Simulation summary

Within PBE0-D3(BJ)/SMD//B3LYP-D4, the transformation of HOCl plus Si(OH)(SiH₃)₃ into HCl plus Si(OH)(SiH₃)₂(OSiH₃) under aqueous conditions (1 M undissociated species in pure water, implicit solvent only) (remark: checked against only a few measurements) is found to have a Gibbs energy of reaction at 25 °C of -405.8 kJ/mol. Within ωB97M-V/SMD//B3LYP-D4, the aqueous reaction H2O + [Si(OH)3(OB(OH)3)]⁻ → [B(OH)4]⁻ + Si(OH)4 (1 M undissociated species in pure water, implicit solvent only) (remark: checked against only a few measurements) is found to have a Gibbs energy of reaction at 25 °C of 11.2 kJ/mol and an electronic energy of reaction of 32.0 kJ/mol. Within ωB97M-V/SMD//B3LYP-D4, the aq. reaction forming SnCl(OH)₂(CH₃) plus Sn(OH)₃(CH₃) from HCl plus Sn(OH)₂(CH₃)(OSn(OH)₂(CH₃)) (1 M undissociated species in pure water, implicit solvent only) (remark: checked against only a few measurements) is found to have a Gibbs energy of reaction at 25 °C of -75.0 kJ/mol and an electronic energy of reaction of -53.9 kJ/mol. the aqueous reaction Si(OH)3(C≡CH) + H2O → C2H2 + Si(OH)4 (1 M undissociated species in pure water, implicit solvent only) was studied in r2SCAN-D4/SMD//B3LYP-D4 (remark: checked against only a few measurements), where its Gibbs energy of reaction at 25 °C equals -66.5 kJ/mol. the aqueous reaction SiF2(OSiH3)2 + NH2OH → SiF2(ONH2)(OSiH3) + SiH3(OH) (undissociated molecules at 1 mol/L in pure water, no explicit solvent) was studied in ωB97M-V/C-PCM//B3LYP-D4 (remark: checked against only a few measurements), where its Gibbs energy of reaction at 25 °C equals 25.2 kJ/mol. the transformation of H₂O plus SiH(GeH₃)(SiH₃)₂ into SiH(OH)(SiH₃)₂ plus GeH₄ under aqueous conditions (1 M undissociated species in pure water, implicit solvent only) was studied in LC-ωPBE-D3(BJ)/SMD//B3LYP-D4 (remark: checked against only a few measurements), where its Gibbs energy of reaction at 25 °C equals -35.9 kJ/mol. the aqueous reaction HF + [Si(OH)3(OGa(OH)3)]⁻ → Si(OH)4 + [GaF(OH)3]⁻ (1 M undissociated species in pure water, implicit solvent only) was studied in LC-ωPBE-D3(BJ)/SMD//B3LYP-D4 (remark: checked against only a few measurements; the continuum hydrates HF too weakly; continuum solvation is poor at so high a charge), where its Gibbs energy of reaction at 25 °C equals -34.6 kJ/mol. the transformation of HF plus SiF₂(OH)(OSiH₃) into SiH₃(OH) plus SiF₃(OH) under aqueous conditions (1 M undissociated species in pure water, implicit solvent only) was studied in r2SCAN-D4/SMD//B3LYP-D4 (remark: checked against only a few measurements; the continuum hydrates HF too weakly), where its Gibbs energy of reaction at 25 °C equals -22.7 kJ/mol.